{"compound": "monoclinic ordered Mg0.125Zn0.875O", "space_group": "Cm, monoclinic", "system": "+3% [100] uniaxial strain", "method": "rigid-ion Morse (force field)", "strain-induced change in total energy [meV/atom]": 3.290, "uniaxial stress (tension positive) [GPa]": 3.176}
{"compound": "α-Ga2O3", "space_group": "R-3c, rhombohedral", "system": "biaxially strained by +1% in the (0001) plane, cell otherwise fixed", "method": "PET-OMAD-S (machine-learned potential)", "strain-induced change in total energy [meV/atom]": 3.191, "average in-plane stress (σ_xx + σ_yy)/2 (tensile > 0) [GPa]": 5.146}
{"compound": "monoclinic HfO2", "system": "biaxially strained by -4.5% in the (010) plane", "method": "DFT-PBE", "remark": "doubtful", "strain-induced change in total energy [meV/atom]": 40.68}
{"compound": "CdMg3S2Se2", "space_group": "Cmm2", "system": "+1.5% biaxial strain in the (001) plane, other dimensions held", "method": "DFT-PBEsol", "strain-induced change in total energy [meV/atom]": 3.568, "average in-plane stress (σ_xx + σ_yy)/2 (tensile > 0) [GPa]": 1.601}
{"compound": "CsCl-type VFe", "system": "biaxially strained by -0.5% in the (001) plane", "method": "PET-OMat-S (machine-learned potential)", "strain-induced change in total energy [meV/atom]": 0.209, "average in-plane stress (σ_xx + σ_yy)/2 (tensile > 0) [GPa]": -0.680}
{"compound": "orthorhombic SnPbZrTiO6", "space_group": "Imm2, orthorhombic", "system": "biaxially strained by +1.2% in the (001) plane", "method": "PET-OMAD-S (machine-learned potential)", "strain-induced change in total energy [meV/atom]": 2.112, "average in-plane stress (σ_xx + σ_yy)/2 (tensile > 0) [GPa]": 2.235}
{"compound": "monoclinic ordered AlAs0.5Sb0.5", "space_group": "Cm, monoclinic", "system": "biaxially strained by +0.8% in the (100) plane", "method": "PET-OMat-S (machine-learned potential)", "strain-induced change in total energy [meV/atom]": 1.199, "average in-plane stress (σ_xx + σ_yy)/2 (tensile > 0) [GPa]": 0.927}
{"compound": "theta-Al2O3", "system": "+1% [010] uniaxial strain", "method": "DFT-PBEsol", "strain-induced change in total energy [meV/atom]": 0.975, "uniaxial stress (tension positive) [GPa]": 3.273}
{"compound": "hexagonal YPdAl", "system": "biaxially strained by -3% in the (11-20) plane, cell otherwise fixed", "method": "PET-OMAD-S (machine-learned potential)", "strain-induced change in total energy [meV/atom]": 24.85, "average in-plane stress (σ_xx + σ_yy)/2 (tensile > 0) [GPa]": -7.321}
{"compound": "Ca2In2O5", "space_group": "Ima2", "system": "+0.5% biaxial strain in the (001) plane", "method": "MACE-MPA-0 (machine-learned potential)", "strain-induced change in total energy [meV/atom]": 0.462, "average in-plane stress (σ_xx + σ_yy)/2 (tensile > 0) [GPa]": 0.997}
{"compound": "hexagonal TaW4C5", "space_group": "P-6m2, hexagonal", "system": "biaxially strained by +1.5% in the (0001) plane", "method": "SevenNet-l3i5 (machine-learned potential)", "strain-induced change in total energy [meV/atom]": 10.64, "average in-plane stress (σ_xx + σ_yy)/2 (tensile > 0) [GPa]": 10.32}
{"compound": "InGa2AlP4", "space_group": "Cm", "system": "+4.5% shear strain between [010] and [001]", "method": "GFN1-xTB (tight binding)", "strain-induced change in total energy [meV/atom]": 5.139, "shear stress [GPa]": 1.602}
{"compound": "rhombohedral ScZnAlO4", "space_group": "R3m, rhombohedral", "system": "biaxially strained by -2% in the (0001) plane", "method": "PET-MAD-S 1.6 (machine-learned potential)", "strain-induced change in total energy [meV/atom]": 8.523, "average in-plane stress (σ_xx + σ_yy)/2 (tensile > 0) [GPa]": -6.698}
{"compound": "cubic perovskite BaZrO3", "system": "biaxially strained by +1.6% in the (110) plane", "method": "rigid-ion Morse (force field)", "strain-induced change in total energy [meV/atom]": 7.722, "average in-plane stress (σ_xx + σ_yy)/2 (tensile > 0) [GPa]": 5.094}
{"compound": "TiTa3Mo4", "space_group": "Cmm2", "system": "+1% biaxial strain in the (010) plane, other dimensions held", "method": "EAM (force field)", "strain-induced change in total energy [meV/atom]": 4.783, "average in-plane stress (σ_xx + σ_yy)/2 (tensile > 0) [GPa]": 4.487}
{"compound": "trigonal ordered Si0.5Ge0.5", "space_group": "P3m1, trigonal", "system": "biaxially strained by +3.6% in the (0001) plane", "method": "DFT-PBEsol", "strain-induced change in total energy [meV/atom]": 30.91, "average in-plane stress (σ_xx + σ_yy)/2 (tensile > 0) [GPa]": 5.924}